With SevenNet-0 (machine-learned potential), we obtain for NbGa (space group Cmcm) (-0.5% biaxial strain in the (010) plane) an E_strain of 0.601 meV per atom and an average of the two in-plane principal stresses (tension taken as positive) of -1.166 GPa. With DFT (PBEsol), we obtain for ZnMnSn (space group #129) (remark: not the ground state) a C13 of 58.69 GPa, a C33 of 204.4 GPa, a C44 of 34.10 GPa, a largest on-site spin moment of 2.342 Bohr magnetons, a Poisson's ratio νH in the Hill approximation of 0.287 and a longitudinal wave speed cL in a polycrystal of 4.466 km/s. Calculations on BaLaNO (space group #160) (+1.5% (10-10) biaxial strain, out-of-plane dimension fixed) with PBEsol+D4 yield an E_strain of 5.581 meV per atom and an average of the two in-plane principal stresses (tension taken as positive) of 3.002 GPa. Calculations on TiNiAl2 (space group #123) with HSE06 hybrid DFT (remark: doubtful: it includes the strain energy of another functional's geometry) yield a heat of formation of -0.61 eV/atom. Calculations on ZrPt2Se6 (space group #164) with HSE06+D3(BJ) yield a volume of 20.8 A^3/atom. With DFT (PBEsol), we obtain for Mn3Pt (space group #221) (+3% (110) biaxial strain, out-of-plane dimension fixed) (remark: doubtful; without LO-TO splitting) a highest Γ-point phonon frequency of 274 cm⁻¹. Calculations on SrAg2Ga2 (space group #139) with HSE06 hybrid DFT yield a heat of formation of -0.31 eV/atom. With WC, we obtain for Ca2Si (space group Fm-3m) (+4.5% uniaxial strain along [001]) a volume of 30.7 A^3/atom.